When CCC* dissociation into C2* and C* on Ru(0001) is calculated with optB88-vdW//rev-vdW-DF2 (remark: the same calculation in rev-vdW-DF2 missed its lab check; only an estimate, as no saddle converged), the activation energy from the adsorbed reactant is 1.35 eV.

We ran RPBE//rev-vdW-DF2 on the surface reaction CH2CO_ads → CH2_ads + CO_ads over Mo(111) and found that its activation energy from the adsorbed reactant is 0.74 eV and its saddle-point energy with respect to the gaseous reactant is -1.15 eV.